Within r2SCAN+rVV10, SiCl₄/Ge(100)-(2×1)-Cl (one Cl bonded to each dimer atom) (molecularly adsorbed at 0.78 per nm²) (remark: not checked against measurements) is found to have an electronic adsorption energy ΔE_ads, exothermic negative of -0.27 eV.
GaMe3 adsorbed on amorphous SiO2 with 4.1 Si-CH3 per nm² (molecularly adsorbed at 0.69 per nm²) was studied in RPBE-D3//r2SCAN+rVV10 (remark: not checked against measurements; one small patch, and a learned potential made the glass; at best metastable, as a reacted form is lower in r2SCAN+rVV10), where its electronic adsorption energy ΔE_ads, exothermic negative equals -0.52 eV.